{"compound": "zinc-blende GaAs", "space_group": "F-43m", "system": "Cl on As's site, neutral, Cl relaxed off the site", "method": "r²SCAN + T-matrix", "remark": "not checked against measurements; rough, as an atom is too loosely held to be harmonic", "phonon frequency at the scattering resonance [THz]": 1.1}
{"compound": "3C-SiC", "system": "erbium-on-carbon substitution, q = +3, Er displaced from the lattice site on relaxation, similar to a vacancy–interstitial complex", "method": "PBEsol (partly with r²SCAN force constants) + T-matrix", "remark": "not checked against measurements; the defect's scattering is probably a little low; a weak resonance can come from the cell's size; from a small supercell, whose images affect the defect strongly", "phonon frequency at the scattering resonance [THz]": 2.2}